BaCr2As2(103) slab [I4/mmm], Cr-terminated, with As beneath
functional: r2SCAN
workfunction: 3.55 eV